DFT results

r2SCAN meta-GGA gives CsGeTaS$_{5}$ in P$\bar{1}$ (at 3 GPa) a distance from sulfur to the furthest atom in its first coordination sphere of 2.529 Å and a volume change of -12.88 %.
HSE06 hybrid DFT gives HgCu$_{2}$SiSeS$_{2}$Te in Cm (+1% uniaxial strain along [001]) a distance from sulfur to the furthest atom in its first coordination sphere of 2.347 Å and an average Poisson strain of -0.334 %.
r2SCAN+D3(BJ) predicts that C$_{28}$H$_{16}$S$_{2}$ in P2$_{1}$/c (at 4.5 GPa) has a distance from sulfur to the furthest atom in its first coordination sphere of 1.734 Å and a volume change of -15.96 %.
DFT (PBEsol) predicts that Pt$_{3}$S$_{3}$TeSe$_{2}$ in Cm (-1.6% biaxial strain in the (001) plane) has a distance from sulfur to the furthest atom in its first coordination sphere of 2.431 Å and an ε$_{⊥}$ (normal to the (001) plane) of 0.223 %.
HSE06 hybrid DFT gives Ge$_{6}$SSe$_{4}$Te in Cm (at 3 GPa) a distance from sulfur to the furthest atom in its first coordination sphere of 3.060 Å and a volume change of -7.048 %.
HSE06+D3 predicts that C$_{2}$N$_{2}$S$_{3}$ in Pnma (at 6 GPa) has a distance from sulfur to the furthest atom in its first coordination sphere of 2.035 Å and a volume change of -26.04 %.
r2SCAN meta-GGA predicts that TiBaS$_{4}$ in C2/c (+2% biaxial strain in the (100) plane) has a distance from sulfur to the furthest atom in its first coordination sphere of 2.230 Å and an ε$_{⊥}$ (normal to the (100) plane) of -1.443 %.
r2SCAN meta-GGA predicts that Lu$_{2}$S$_{3}$ (lutetium sesquisulfide) in Pnma (-1% uniaxial strain along [001]) has a distance from sulfur to the furthest atom in its first coordination sphere of 2.804 Å and an average Poisson strain of 0.273 %.
r2SCAN meta-GGA predicts that CdZnCu$_{4}$Si$_{2}$S$_{4}$Se$_{4}$ in P1 (+0.5% uniaxial strain along [010]) has a distance from sulfur to the furthest atom in its first coordination sphere of 2.542 Å and an average Poisson strain of -0.147 %.
r2SCAN meta-GGA predicts that TaPt2S4Te2 in C2/m (+4.5% biaxial strain in the (001) plane) has a distance from sulfur to the furthest atom in its first coordination sphere of 2.486 Å and an ε$_{⊥}$ (normal to the (001) plane) of -4.293 %.
r2SCAN+D3(BJ) predicts that bismuthinite (bismuth trisulfide) in Pnma (+1.5% biaxial strain in the (100) plane) has a distance from sulfur to the furthest atom in its first coordination sphere of 3.093 Å and an ε$_{⊥}$ (normal to the (100) plane) of -1.323 %.
HSE06+D3 predicts that TeSO$_{4}$ in C2/c (at 4 GPa) has a distance from sulfur to the furthest atom in its first coordination sphere of 1.434 Å and a volume change of -21.51 %.
HSE06+D3 predicts that C$_{2}$H$_{4}$S$_{2}$ in Pna2$_{1}$ (at 4.5 GPa) has a distance from sulfur to the furthest atom in its first coordination sphere of 1.628 Å and a volume change of -25.52 %.
HSE06 hybrid DFT predicts that Pb$_{5}$S$_{2}$Se$_{2}$Te in C2/m (-1.5% uniaxial strain along [010]) has a distance from sulfur to the furthest atom in its first coordination sphere of 3.110 Å and an average Poisson strain of 0.118 %.
HSE06+D3 predicts that C$_{4}$H$_{7}$BrINS$_{2}$ in Cc (-4.5% uniaxial strain along [100]) has a distance from sulfur to the furthest atom in its first coordination sphere of 1.809 Å.
r2SCAN+D3(BJ) gives P4S9 in P21/c (+2% uniaxial strain along [100]) a distance from sulfur to the furthest atom in its first coordination sphere of 2.117 Å.
HSE06 hybrid DFT gives PdCs$_{2}$S$_{2}$ in Cmc2$_{1}$ (-1.2% biaxial strain in the (100) plane) a distance from sulfur to the furthest atom in its first coordination sphere of 2.392 Å and an ε$_{⊥}$ (normal to the (100) plane) of 0.388 %.
r2SCAN meta-GGA gives CuAg3Zn2Si2S8 in P1 (-1% uniaxial strain along [010]) a distance from sulfur to the furthest atom in its first coordination sphere of 2.563 Å and an average Poisson strain of 0.339 %.
r2SCAN meta-GGA gives PbCuInS$_{3}$ in Cmcm a distance from sulfur to the furthest atom in its first coordination sphere of 2.867 Å.
r2SCAN meta-GGA predicts that Pb$_{7}$STe$_{6}$ in C2/m (-0.5% biaxial strain in the (001) plane) has a distance from sulfur to the furthest atom in its first coordination sphere of 3.063 Å and an ε$_{⊥}$ (normal to the (001) plane) of 0.358 %.
r2SCAN meta-GGA predicts that VS in Pnma has a distance from sulfur to the furthest atom in its first coordination sphere of 2.521 Å.
r2SCAN meta-GGA predicts that Cu$_{2}$SO$_{3}$ in P2$_{1}$/c (-0.8% biaxial strain in the (010) plane) has a distance from sulfur to the furthest atom in its first coordination sphere of 1.539 Å and an ε$_{⊥}$ (normal to the (010) plane) of 0.733 %.
r2SCAN meta-GGA gives Mn$_{2}$Cd$_{2}$SSe$_{3}$ in P1 a distance from sulfur to the furthest atom in its first coordination sphere of 2.559 Å.
HSE06 hybrid DFT gives Cu4Zr2Te5S in Cm (+1.5% biaxial strain in the (001) plane) a distance from sulfur to the furthest atom in its first coordination sphere of 2.549 Å and an ε$_{⊥}$ (normal to the (001) plane) of -1.080 %.